Calculated properties

r2SCAN molecular dynamics gives one impact of a neutral 15 eV Ar atom on initially bare Si(100), with buckled dimers (p(2×2)), after adding 10.2 Cl per nm² (incident along the normal, on a line that passes 1.55 Å from Cl 0.7 Å below the top and 1.81 Å from Cl 1.9 Å below the top, slab at 0 K, depths below the host's highest atom, negative above it) (remark: the total energy wasn't well conserved; one trajectory, not a mean) a kinetic energy (KE) of the bombarding particle after 1.3 fs of 15.02 eV, a kinetic energy (KE) of the bombarding particle after 8.9 fs of 14.96 eV, a kinetic energy (KE) of the bombarding particle after 16.6 fs of 14.40 eV, a kinetic energy (KE) of the bombarding particle after 24.6 fs of 12.14 eV, a kinetic energy (KE) of the bombarding particle after 29.9 fs of 10.14 eV and a kinetic energy (KE) of the bombarding particle after 33.6 fs of 9.25 eV.
r2SCAN molecular dynamics gives one impact of a neutral 25 eV Ar atom on Si–H-terminated 4H-SiC(0001) (one H on each outermost Si) (normal incidence, aimed 0.1 Å from the highest Si atom, on a line passing 0.10 Å from an H 1.5 Å above the top and 0.10 Å from an Si at the top, slab at 0 K, depths below the host's highest atom, negative above it) (remark: one trajectory, not a mean) a kinetic energy (KE) of the bombarding particle after 35.6 fs of 7.78 eV, a kinetic energy (KE) of the bombarding particle after 49.9 fs of 1.19 eV, a kinetic energy (KE) of the bombarding particle after 103.9 fs of 3.28 eV, a kinetic energy (KE) of the bombarding particle after 133.9 fs of 3.68 eV, a kinetic energy (KE) of the bombarding particle after 148.4 fs of 3.80 eV and a kinetic energy (KE) of the bombarding particle after 177 fs of 3.90 eV.
r2SCAN molecular dynamics gives one impact of a neutral 25 eV Kr atom on amorphous SiO2 with fluorine, reconstructed (perpendicular incidence, target point 0.1 Å from the highest Si, line 0.89 Å from F lying 0.8 Å above the top and 0.10 Å from Si lying 0.4 Å below the top, substrate at 0 K, snapshot at the projectile's force maximum) (remark: the total energy wasn't well conserved; one trajectory, not a mean; a learned potential made the glass) a projectile kinetic energy of 4.67 eV.
r2SCAN molecular dynamics predicts that one impact of a neutral 50 eV Ar atom on amorphous Al2O3 with fluorine, reconstructed (normal incidence, aimed 0.1 Å from the highest Al atom, on a line passing 0.84 Å from an F 1.3 Å above the top and 0.10 Å from an Al at the top, slab at 0 K, depths below the host's highest atom, negative above it) (remark: one trajectory, not a mean; a learned potential made the glass) has a kinetic energy (KE) of the bombarding particle after 0.8 fs of 50.02 eV, a kinetic energy (KE) of the bombarding particle after 5 fs of 49.87 eV, a kinetic energy (KE) of the bombarding particle after 9.2 fs of 48.30 eV, a kinetic energy (KE) of the bombarding particle after 13.4 fs of 39.87 eV, a kinetic energy (KE) of the bombarding particle after 19 fs of 26.26 eV and a kinetic energy (KE) of the bombarding particle after 25.6 fs of 13.21 eV.
r2SCAN molecular dynamics predicts that one impact of a neutral 35 eV Ar atom on rearranged form of amorphous Si3N4 with NH2 and NH (incident along the normal, aimed at a point 0.1 Å from the middle of the widest gap between the top atoms, on a line that passes 1.87 Å from H 2.1 Å below the top and 0.54 Å from N 3.1 Å below the top, slab at 0 K, depths below the host's highest atom, negative above it) (remark: the total energy wasn't well conserved; one trajectory, not a mean; a learned potential made the glass) has a kinetic energy (KE) of the bombarding particle after 293.9 fs of 2.13 eV and a kinetic energy (KE) of the bombarding particle after 349.9 fs of 2.31 eV.
r2SCAN molecular dynamics gives one impact of a neutral 50 eV Ar atom on Si0.5Ge0.5(100)-(2×1), with one Cl on each dimer atom (incident along the normal, aimed at a point 0.1 Å from the highest Si atom, on a line that passes 0.64 Å from Cl 1.9 Å above the top and 0.10 Å from Si at the top, slab at 0 K, depths below the host's highest atom, negative above it) (remark: one trajectory, not a mean) a kinetic energy (KE) of the bombarding particle after 34.1 fs of 12.19 eV, a kinetic energy (KE) of the bombarding particle after 58.4 fs of 2.66 eV, a kinetic energy (KE) of the bombarding particle after 92.4 fs of 2.32 eV, a kinetic energy (KE) of the bombarding particle after 174.7 fs of 1.43 eV and a kinetic energy (KE) of the bombarding particle after 221.2 fs of 1.42 eV.
r2SCAN molecular dynamics gives one impact of a neutral 50 eV Ar atom on bare TiN(100) surface (normal incidence (polar angle 0°), impact parameter 0.1 Å to the highest atom (N), 0.10 Å to top N and 0.10 Å to Ti 2.2 Å below the top, slab temperature 0 K, depths below the host's topmost atom, negative above) (remark: one trajectory, not a mean) a kinetic energy (KE) of the bombarding particle after 0.8 fs of 50.02 eV, a kinetic energy (KE) of the bombarding particle after 5 fs of 49.86 eV, a kinetic energy (KE) of the bombarding particle after 9.2 fs of 48.67 eV, a kinetic energy (KE) of the bombarding particle after 13.5 fs of 42.12 eV, a kinetic energy (KE) of the bombarding particle after 18.4 fs of 28.53 eV and a kinetic energy (KE) of the bombarding particle after 20.7 fs of 20.45 eV.